Computed values

When RbK2InCl4 (space group P2/m) (-1.5% biaxial strain in the (001) plane) is calculated with DFT (r2SCAN), the longest distance from In to its first shell of neighbours is 3.226 Å and the strain normal to the (001) plane is 1.753 %.

When Ti2In (space group Cmcm) is calculated with DFT (r2SCAN), the longest distance from In to its first shell of neighbours is 3.134 Å.

When InGaAl4P2As4 (space group Cm) (+3% biaxial strain in the (100) plane) is calculated with DFT (r2SCAN), the longest distance from In to its first shell of neighbours is 2.659 Å and the strain normal to the (100) plane is -1.414 %.

We ran DFT (r2SCAN) on In4BSb5 (space group Imm2) and found that its longest distance from In to its first shell of neighbours is 2.848 Å.

When ordered In0.6Ga0.4P0.6As0.4 (space group Imm2) is calculated with hybrid DFT (HSE06), the longest distance from In to its first shell of neighbours is 2.610 Å.

When Rb2KInBr4 (space group P2/m) (under uniaxial strain of +2% in the [001] direction) is calculated with DFT (r2SCAN), the longest distance from In to its first shell of neighbours is 3.365 Å and the mean transverse strain is -0.739 %.

When ordered In0.2Ga0.6Al0.2As0.4Sb0.6 (space group Cm) (P = 1.5 GPa) is calculated with hybrid DFT (HSE06), the longest distance from In to its first shell of neighbours is 2.772 Å and the change in volume is -2.444 %.

We ran DFT (r2SCAN) on ordered YSc0.5In0.5N2 (space group Cmmm) (under uniaxial strain of -3% in the [010] direction) and found that its longest distance from In to its first shell of neighbours is 2.459 Å and its mean transverse strain is 0.895 %.